DFT results

At the PBE level, FeRh8 [#164] shows a magnetic moment of 0.00 μB per atom.
According to HSE06, Ca3MgSi2O8 [C2/c] has a calculated smallest valence-to-conduction band separation at the same k-point of 6.80 eV, a calculated density of 3.31 g/cm3 and a decomposition energy (negative if stable) of 36 meV/atom. In experiments on Ca3MgSi2O8 (merwinite, P21/c), the density is 3.33 g/cm³.
According to HSE06+D3, Bi2Se3 [P-3m1] has a formation energy per atom of -0.41 eV per atom. Experimentally, Bi2Se3 (R-3m) has a formation enthalpy of -33.45 kcal/mol (298 K, thermochemical measurement).
According to DD-r²SCANH with spin-orbit coupling, KAgF4 (potassium tetrafluoroargentate(III)) [#140] has a DD-r2SCANH minimum direct gap minus fundamental gap of 0.16 eV.
At the r²SCAN+rVV10 level, Ca(HSO4)2·2H2O [#2] shows a formation energy per atom of -1.55 eV per atom.
According to r2SCAN, ScFe6Be6 [#71] has a site magnetic moment (max.) of 2.35 μB, a μ_0M_s of 0.97 T, an absolute DOS spin polarization at EF of 6 % and a magnetic energy difference ΔE = E_other − EFM (lowest-energy other order) of 58 meV per magnetic atom.
According to r2SCAN, LiPrMg4Bi4 [#156] (remark: 4f moments left out) has a magnetic moment of 0.00 μB per atom.
According to r2SCAN, Ag7O8 [Fm-3m] has a calculated density of 6.10 g/cm3, a decomposition energy (negative if stable) of 47 meV/atom, a cohesive energy (E_coh) of 2.95 eV per atom and a density of states at the Fermi level of 0.50 per eV per atom.
At the r2SCAN level, TaNiB [#62] shows a V/N of 10.8 Å³/atom.
At the r²SCAN+U level, KVF6 (potassium hexafluorovanadate(V)) [#148] shows a calculated density of 3.04 g/cm3 and a decomposition energy (negative if stable) of -114 meV/atom.
At the r²SCAN+U+rVV10 level, KNi2CrF8 [#12] shows a calculated density of 3.40 g/cm3 and a decomposition energy (negative if stable) of 78 meV/atom.
According to HSE06, Cs2Hg6S7 [#102] has a calculated energy band gap of 1.21 eV. As measured, it has a band gap of 1.64 eV (direct).
According to r²SCAN+U, Na3Cr4O12 [#1] has a calculated energy band gap of 2.02 eV.
At the r²SCAN+rVV10 level, CsBiTe4 [P4/nbm] shows a V/N of 38.5 Å³/atom.
At the r²SCAN+rVV10 level, CsAuC2 [#123] shows a calculated density of 5.12 g/cm3, a decomposition energy (negative if stable) of 354 meV/atom and a cohesive energy (E_coh) of 4.83 eV per atom.
At the r2SCAN level, CeRuAl [#189] shows a magnetic moment of 0.00 μB per atom.
At the r²SCAN+U+rVV10 level, K2MnF4 (potassium tetrafluoromanganate(II)) [#139] shows a calculated density of 3.07 g/cm3 and a decomposition energy (negative if stable) of 4 meV/atom. Experiment gives K2MnF4 (I4/mmm) a density of 3 g/cm³ (K2NiF4 type, pycnometry).
According to HSE06, tavorite-type LiMg(SO4)F has a magnetic moment of 0.00 μB per atom.
According to r2SCAN, Np2In5Bi [#55] has a calculated density of 9.99 g/cm3, a decomposition energy (negative if stable) of -15 meV/atom, a cohesive energy (E_coh) of 3.28 eV per atom and a density of states at the Fermi level of 0.52 per eV per atom.
At the HSE06 level, AgScTe2 [#113] shows a calculated energy band gap of 1.02 eV.
At the r2SCAN level, Ba2PrNbO6 [#14] shows a formation energy per atom of -3.27 eV per atom.
According to PBE, K3BO3 [#63] has a calculated density of 2.12 g/cm3, a decomposition energy (negative if stable) of 24 meV/atom and a cohesive energy (E_coh) of 4.49 eV per atom.
At the the learned potential PET-MAD level, CsNbO3 (cesium niobate) [#99] shows an energy above the crystal of the lowest-lying other structure found after optimizing both solely with an ML potential of -3 meV/atom.
At the r2SCAN level, La2Ni2I [#166] shows a formation energy per atom of -0.77 eV per atom.
At the GW (G0W0@r²SCAN) level, anti-Ruddlesden–Popper Ca4As2O shows a calculated energy band gap of 2.61 eV.
At the r2SCAN level, EuAuGe [#194] shows a calculated density of 9.86 g/cm3, a decomposition energy (negative if stable) of 28 meV/atom, a cohesive energy (E_coh) of 3.94 eV per atom and a density of states at the Fermi level of 1.21 per eV per atom.
At the r²SCAN+rVV10 level, Cu2SiSe3 [Cc] shows a V/N of 20.4 Å³/atom.
At the HSE06 level, La2Mn2Ti2O11 [#8] shows a calculated smallest valence-to-conduction band separation at the same k-point of 2.11 eV.
At the r2SCAN level, Mg(BF4)2 (magnesium tetrafluoroborate) [#4] shows a calculated density of 2.32 g/cm3, a decomposition energy (negative if stable) of -39 meV/atom and a cohesive energy (E_coh) of 5.21 eV per atom.
According to HSE06, Ca2CuZn2Sb3 [P63/mmc] has a formation energy per atom of -0.66 eV per atom.
At the r2SCAN level, Re2Ir3Cu [Amm2] shows a formation energy per atom of -0.03 eV per atom.
At the PBE level, BaRhSi [P4/nmm] shows a calculated density of 5.24 g/cm3, a decomposition energy (negative if stable) of -41 meV/atom, a cohesive energy (E_coh) of 4.83 eV per atom and a density of states at the Fermi level of 0.77 per eV per atom.